First-principles data

Compound & System & Method & Remark & Result \\
\hline
InGaZnO4 (amorphous, quench rate = 3 K/ps) & O atom (bonded to 3 In and 1 Ga; 2.94 Å from the defect) at an O vacancy holding one H (charge +1; as H on metal; the missing O was bonded to 2 In and 1 Zn; nearest metals Zn at 1.8 Å, In at 2.1 Å, In at 2.1 Å, Ga at 3.3 Å and Zn at 3.5 Å) & HSE06 on r2SCAN geometries & such values missed their lab check; a learned potential made the glass & quadrupole coupling C_Q of ¹⁷O -2.21 MHz \\
hafnon (HfSiO4) & complex of a Hf-site vacancy and a F substitutional on O, lowest-energy configuration for each charge state & HSE06 & not checked against measurements & relaxation volume (charge -1, Fermi level at the valence band top) 5.5 Å³; relaxation volume (charge -1, Fermi level at the conduction band bottom) 1.6 Å³; slope of the formation energy with tensile biaxial strain in the (001) plane (charge -1, Fermi level at the valence band top) -45 meV/%; slope of the formation energy with tensile strain under uniaxial stress along [100] (charge -1, Fermi level at the valence band top, minimum over orientations) -82 meV/%; slope of the formation energy with tensile strain under uniaxial stress along [100] (charge -1, Fermi level at the valence band top, maximum over orientations) 40 meV/% \\